Simulation summary

* Al$_{2}$InN$_{3}$ (P3m1), +2% uniaxial strain along [0001]: GLLB-SC theoretical band gap 2.10 eV
* LaNiO4 (P-1), +2% uniaxial strain along [001]: HSE06 volume 13.0 Å³ per atom
* AlCa$_{3}$O$_{4}$F (I4/mcm): HSE06+BSE binding energy of the lowest direct exciton 0.939 eV, refractive index at 589 nm with excitons 1.887
* Al$_{4}$InSb$_{5}$ (I$\bar{4}$): LAK formation energy -0.26 eV per atom
* YCd$_{2}$Si$_{2}$ (I4/mmm): vdW-DF2 (remark: doubtful: it includes the strain energy of another functional's geometry) formation energy 0.03 eV per atom
* Cu$_{3}$NbTi$_{2}$ (P$\bar{6}$m2): MACE-MPA-0 (machine-learned potential) lowest optical phonon at the zone centre (negative if imaginary) 40.27 cm⁻¹
* GaAlIn2P2Sb2 (Cm, #8), (010) biaxial strain, ε = -2.4%: TPSSh theoretical smallest direct gap 1.245 eV
* ScAlN2 (I41/amd), -1.5% biaxial strain in the (110) plane: PET-OMat-S (machine-learned potential) energy relative to the unstrained cell 7.629 meV/atom, mean in-plane stress, positive in tension -8.195 GPa